Simulation summary

formula & symmetry & case & functional & remark & result & expt. \\
\hline
B11 AgZr & P4/nmm & - & DFT (PBEsol) & without LO-TO splitting & highest-frequency Γ mode without LO–TO splitting 213 1/cm & - \\
GeSi$_{6}$C$_{7}$ & R3m & constrained to the SnSi$_{6}$C$_{7}$ lattice & GFN1-xTB (tight binding) & - & hole effective mass (harmonic mean over directions) 0.894 m_0 & - \\
xanthoconite (Ag$_{3}$AsS$_{3}$) & - & - & DFT (LDA) & - & calculated E$_{gap}$ 1.2 eV & Ag3AsS3 (R3c): band gap = 2.0 eV (approximate) \\
Ga$_{3}$ScO$_{6}$ & Cm & under biaxial strain of +3% in the (001) plane, other dimensions fixed & DFT (r2SCAN) & - & strain energy 12.20 meV per atom; mean in-plane normal stress in the tension-positive convention 4.618 GPa & - \\
MnCuO$_{2}$ & P$\bar{1}$ & +3% strain applied along the [001] axis & SevenNet-0 (machine-learned potential) & - & strain energy 4.526 meV per atom; stress along the uniaxial loading direction (positive for tension) 4.764 GPa & - \\
FeSbSe$_{4}$ & P$\bar{6}$m2 & - & DFT (LDA) & - & calculated E$_{gap}$ 0.0 eV & - \\
In$_{2}$Li$_{2}$SiGe$_{3}$O$_{12}$ & P1 & - & DFT (PBE) & - & average volume per atom 12 Å³/atom & - \\
V$_{2}$ZrTaSi$_{4}$ & Pmm2 & - & PET-OMat-S (machine-learned potential) & - & average volume per atom 15 Å³/atom & - \\
ordered Sn$_{0.5}$Si$_{0.5}$O$_{2}$ & P2 & +2% strain applied along the [010] axis & DFT (PBEsol) & - & conduction-band effective mass 0.46 m_0 & - \\
InGa2P2As & Imm2 & -2.4% uniaxial strain along [100] & GLLB-SC & - & calculated smallest direct gap 1.337 eV & - \\
TiZrPb$_{2}$O$_{6}$ & I4mm & - & DFT (PBE) & doubtful & c lattice constant 8.660 angstrom & - \\
A15 V$_{3}$Ge & - & under biaxial strain of -4.5% in the (001) plane, other dimensions fixed & r²SCAN+rVV10 & - & density of states within about 0.2 eV of the Fermi energy 1.093 states/eV per atom & - \\